First-principles data

AgAuCl$_6$ (P312) / DFT (PBEsol) / lowest optical phonon at the zone centre (negative if imaginary): 38.71 cm⁻¹
BrNTh (P4/nmm), -0.5% biaxial strain parallel to (001) / DFT (r2SCAN) / lattice constant a: 4.051 Å / lattice constant c: 8.281 Å / density: 7.965 g/cm³ / mean distance to the nearest neighbour: 2.671 Å / shortest distance from N to its first shell of neighbours: 2.337 Å / longest distance from N to its first shell of neighbours: 2.337 Å [observed: unstrained BrNTh (PbFCl type, P4/nmm): a = 4.11, c = 7.468 Å]
ZrMo5C6 (P4/mmm) / DFT (PBEsol) / density: 8.455 g/cm³ / mean distance to the nearest neighbour: 2.162 Å / lattice constant a: 3.104 Å / lattice constant c: 13.11 Å / mean distance from the Mo site to its 6 nearest neighbours: 2.186 Å
Mg3BiClI2 (Pm) / DFT (PBEsol) / transverse speed of sound in a polycrystal: 1.194 km/s / elastic Debye temperature: 120.5 K
Ag2CuSn (P4/mmm), on the lattice of Pd2CuSn / DFT (PBEsol) / density of states within about 0.2 eV of the Fermi level: 0.262 states/eV per atom / mean Fermi velocity: 11.63 10⁵ m/s / Drude plasma energy (mean over directions): 8.307 eV / Drude plasma energy (in the basal plane): 8.236 eV / Drude plasma energy (along c): 8.446 eV / resistivity times mean free path, ρλ (mean over directions): 8.823 10⁻¹⁶ Ω m²
AgAlF$_6$InTl (F$\bar{4}$3m) / DFT (LDA) / formation energy: -2.5 eV/atom
GaRh$_2$Zr (I4/mmm) / DFT (PBEsol) / elastic constant C13: 172.4 GPa / elastic constant C33: 270.0 GPa / elastic constant C44: 84.82 GPa / Drude plasma energy (along c): 7.803 eV / resistivity times mean free path, ρλ (mean over directions): 15.32 10⁻¹⁶ Ω m² / resistivity times mean free path, ρλ (along c): 5.783 10⁻¹⁶ Ω m²
ordered Sn$_{0.5}$Ge$_{0.2}$Si$_{0.3}$ (R3m), at 3 GPa / DFT (PBEsol) / computed band gap: 0.0 eV
TiGaB (P-6m2), -1% biaxial strain in the (0001) plane / MACE-MPA-0 (machine-learned potential) (remark: without LO-TO splitting) / highest zone-center phonon: 659 cm-1
Be$_3$CdS$_2$Se$_2$ (R3m) / SevenNet-l3i5 (machine-learned potential) / lowest optical phonon at the zone centre (negative if imaginary): 40.02 cm⁻¹
CoCr$_2$ (Fd$\bar{3}$m), -1.5% biaxial strain parallel to (111) / DFT (r2SCAN) (remark: doubtful: the average over energy may be far from the value at the Fermi level itself, and can even change the other way) / density of states within about 0.2 eV of the Fermi level: 0.915 states/eV per atom
Ir$_5$V (P4/mmm) / DFT (LDA) / density of states within about 0.2 eV of the Fermi level: 0.885 states/eV per atom
Mg$_3$S$_4$Sn (P4/mmm), strained +1.8% in shear between [100] and [001] / DFT (r2SCAN) / density of states within about 0.2 eV of the Fermi level: 0.018 states/eV per atom / energy relative to the unstrained cell: 0.762 meV/atom / shear stress: 0.690 GPa
CuHfMnRh (F$\bar{4}$3m) / PET-OMat-S (machine-learned potential) / formation energy: -0.3 eV/atom
CSc$_2$ (P$\bar{3}$m1) / rVV10 / formation energy: -0.5 eV/atom
BaCdOS (P6$_3$mc) / hybrid DFT (HSE06) / computed smallest direct gap: 3.041 eV